P substituting for Te in TiSeTe [P-6m2] (1 in 8) was studied in optB88-vdW (remark: doubtful: it includes the strain energy of another functional's geometry), where its ΔE_sub equals 0.3 eV.
Within PBE+D3(BJ), a two-dimensional structure of HfSTe [P3m1, #156] (layer number N = 1) is found to have an energy of cleavage of 0.4 J/m².